| Crystal | Symmetry | System | Method | Remark | Result |
|---|---|---|---|---|---|
| ordered Cd0.75Zn0.25Se | I-42m | - | HSE | - | computed energy gap 1.63 eV |
| In2Zn2CdO6 | R3m | ε_biax = +3% in the (11-20) plane, all other strains zero | DSH | - | computed lowest direct band-gap energy E_dir 2.648 eV |
| GaAl3P2Sb2 | P-4m2 | +2% uniaxial strain along [001], other dimensions held | r²SCAN | without LO-TO splitting | highest phonon wavenumber at q = 0 (without LO–TO splitting) 400 cm⁻¹ |
| AlAgSTe | I212121 | - | r2SCAN-L | - | electron effective mass 0.21 m_0 |
| Ir7Ti | Fm-3m | ε_biax = +2% in the (001) plane | GGA-PBEsol | - | wavenumber of the lowest-lying optical phonon at the Brillouin zone centre (negative if imaginary) 93.76 cm⁻¹ |
| Li3As | Pm-3n | cell parameters taken from Li3P | GGA-PBEsol | - | computed energy gap 0.83 eV |
| VTa4NbC6 | P-3m1 | - | GGA-PBEsol | - | volume per atom 10.6 A^3/atom |
| Ru3Zr2GeSi3 | Amm2 | - | MACE-MPA-0 (machine-learned potential) | - | volume per atom 15.7 A^3/atom |
| NaFeS3 | R-3 | - | GGA-PBEsol | - | compression modulus 40 GPa |
| Pt8Co | I4/mmm | - | HSEsol | - | density of electronic states g(E) within roughly 0.2 eV on either side of the Fermi level 0.613 states/eV per atom; DOS spin polarization near EF 1.48 %; max. atomic spin moment ms 2.486 Bohr magnetons |
| PtCaBr6 | R-3 | - | HSE | - | computed lowest direct band-gap energy E_dir 2.494 eV |
| ScGaAl3N5 | Imm2 | - | TASK | - | electron effective mass 0.55 m_0 |